We ran CCSD(T)//ωB97X-D3(BJ) on the loss of F⁻ from NbF2Cl3 on gas-phase electron attachment to leave neutral NbFCl3 (remark: not checked against measurements; some of this molecule's thresholds have a large triples correction) and found that its 0 K thermochemical threshold energy is 1.44 eV.

We ran B2GP-PLYP-D3(BJ)//ωB97X-D3(BJ) on the gas-phase dissociative electron attachment e⁻ + Sc(NH2)(OEt)2 → Sc(OEt)2 + NH2⁻ (remark: not checked against measurements) and found that its 0 K thermochemical threshold energy is 3.58 eV.

When the gas-phase dissociative ionization e⁻ + Sb(NEtMe)2(OH) → Sb(NEtMe)(OH) + NEtMe⁺ (rearranged) + 2 e⁻ is calculated with B2GP-PLYP-D3(BJ)//ωB97X-D3(BJ) (remark: not checked against measurements), the 0 K thermochemical threshold energy is 7.61 eV.

When the gas-phase dissociative ionization e⁻ + NbF4(NHtBu) → NbF4⁺ + NHtBu + 2 e⁻ is calculated with PBE0-D3(BJ)//ωB97X-D3(BJ) (remark: not checked against measurements), the 0 K thermochemical threshold energy is 11.42 eV.